Task: estimate the PBEsol+SOC result for Se on the I site (SeI) (site 2 of 2) in rhombohedral SrI$_{2}$ (space group #166) (substituted fraction x = 1/16).
Answer: theoretical maximum gap around the Fermi energy 3.099 eV and theoretical energy gap between occupied and unoccupied states 0.271 eV

Task: estimate the hybrid DFT (HSE06) result for monoclinic Cd$_{4}$HgS$_{2}$Se$_{3}$ (space group #8).
Answer: theoretical maximum gap around the Fermi energy 0.988 eV and theoretical energy gap between occupied and unoccupied states 0.988 eV